At the GGA-PBEsol level, BeHg4STe4 (Imm2) shows a lowest Γ-point phonon frequency excluding acoustic modes (imaginary reported as negative) of -149.9 cm^-1.
According to SevenNet-l3i5 (machine-learned potential), ordered K1.5Li0.5O (Ibam) has a lowest Γ-point phonon frequency excluding acoustic modes (imaginary reported as negative) of 10.47 cm^-1.
According to SevenNet-l3i5 (machine-learned potential), Cs2Ga2As2O (C2/m) has an enthalpy of formation of -0.8 eV/atom.
At the CAM-B3LYP+SOC level, MgHg3S2Se2 (R3m) shows a theoretical band gap E_g of 2.7 eV.
According to HSE, RbTaSCl4 (C2) has a theoretical band gap E_g of 3.5 eV.
At the rVV10 level, gamma-gallium selenide (under uniaxial strain of +1.6% in the [11-20] direction) shows an E_strained − E_unstrained of 1.505 meV atom⁻¹ and an applied uniaxial stress (σ > 0 for tension) of 1.162 GPa.
According to DD-RSH-CAM+SOC, Mg3Te2Se (Immm) has a theoretical band gap E_g of 1.3 eV.
At the GLLB-SC level, Ca2MgS3 (P-3m1) shows a directional harmonic mean hole mass ⟨1/m_h*⟩⁻¹ of 0.644 m0.